B3LYP-D4/C-PCM with 12 explicit outer waters run on [Mn(SO₄)(OH)(H₂O)₄]⁻ in aqueous solution, octahedral, sextet, ligand bound by 1 sulfuryl O; ligand, in any protonation state: sulfate finished: mean Mn–O_sulfuryl distance = 2.213 angstrom, mean bond length ⟨Mn–OH⟩ = 2.087 angstrom, mean Mn–O(aqua) distance = 2.278 angstrom, hydrogen-bond number NHB (donor: solute, acceptor: outer waters) = 7, number of H-bonds accepted from outer-shell waters = 9